First-principles data

- reaction C2H4* → 2 CH2* on N-terminated ε-TaN(10-11): r2SCAN+rVV10//rev-vdW-DF2 (remark: the same calculation in rev-vdW-DF2 missed its lab check) barrier height from the adsorbed reactant to the transition state 1.68 eV, transition-state energy relative to the gas-phase reactant -0.68 eV
- the reaction SiC* → C* + Si* on Al-terminated γ-TiAl(110): r2SCAN+rVV10//rev-vdW-DF2 (remark: the same calculation in rev-vdW-DF2 missed its lab check; the slab's lower magnetic state isn't used) barrier height from the adsorbed reactant to the transition state 0.74 eV
- cleavage of hydrogen from surface-bound Mo(OH), with MoO and H both staying adsorbed, on tetragonal MoSi₂(112) terminated by silicon: optB88-vdW//rev-vdW-DF2 (remark: the same calculation in rev-vdW-DF2 missed its lab check) barrier height from the adsorbed reactant to the transition state 1.35 eV
- the reaction C2H5* → C2H4* + H* on Si-terminated CoSi2(111): RPBE//rev-vdW-DF2 (remark: the barrier may be too low, as DFT didn't follow the whole path) barrier height from the adsorbed reactant to the transition state 1.43 eV
- MoCl₃(a) → MoCl₂(a) + Cl(a) on the Si-terminated (110) face of Mo₅Si₃: r2SCAN+rVV10//rev-vdW-DF2 (remark: the same calculation in rev-vdW-DF2 missed its lab check) barrier height from the adsorbed reactant to the transition state 0.63 eV
- dissociation of adsorbed Mo(NH₃)(PF₃)₂ into adsorbed Mo(NH₂)(PF₃)₂ and H on Mo/N-terminated β-Mo₂N(001): optB88-vdW//rev-vdW-DF2 (remark: the same calculation in rev-vdW-DF2 missed its lab check) barrier height from the adsorbed reactant to the transition state 0.94 eV
- the reaction Mo(CH3C(CH2)(CH3)N)((CH3)3CN)* → Mo((CH3)3CN)* + CH3C(CH2)(CH3)N* on Mo(110): optB88-vdW//rev-vdW-DF2 (remark: the same calculation in rev-vdW-DF2 missed its lab check; a ligand is bound by another atom than usual; the saddle has no imaginary mode on a rigid slab; the barrier may be too low, as DFT didn't follow the whole path) barrier height from the adsorbed reactant to the transition state 0.89 eV
- reaction ZrCl3* → ZrCl2* + Cl* on Si-terminated ZrSi2(021) (axes c < a < b): RPBE//rev-vdW-DF2 barrier height from the adsorbed reactant to the transition state 0.94 eV
- splitting of Ru(CH₃)Cl₃* into co-products RuCl₃* and CH₃* on the (0001) face of ruthenium: optB88-vdW//rev-vdW-DF2 (remark: the same calculation in rev-vdW-DF2 missed its lab check; further bonds break past the saddle) barrier height from the adsorbed reactant to the transition state 0.49 eV
- AlH₃(N(CH₃)₃)(ads) → AlH₂(N(CH₃)₃)(ads) + H(ads) on W(110): optB88-vdW//rev-vdW-DF2 (remark: the same calculation in rev-vdW-DF2 missed its lab check; it probably has a faster way to split) barrier height from the adsorbed reactant to the transition state 0.11 eV, transition-state energy relative to the gas-phase reactant -3.57 eV
- BHN(C(CH₃)(NCH₃))(CH₃)* + H* formation from BH₂N(C(CH₃)(NCH₃))(CH₃)* on a (0001)-oriented Co surface: optB88-vdW//rev-vdW-DF2 (remark: the same calculation in rev-vdW-DF2 missed its lab check) barrier height from the adsorbed reactant to the transition state 0.38 eV, transition-state energy relative to the gas-phase reactant -1.95 eV
- surface reaction Al(CH₃CH(CH₂)CH₃)F₂(ads) → Al(CH₃CH(CH₂)CH₃)F(ads) + F(ads) on aluminum-terminated RuAl(100): RPBE//rev-vdW-DF2 barrier height from the adsorbed reactant to the transition state 0.94 eV, transition-state energy relative to the gas-phase reactant -0.67 eV